MnCo₂CuN (space group P4/mmm, tetragonal); optPBE-vdW; ΔEf -0.1 eV/atom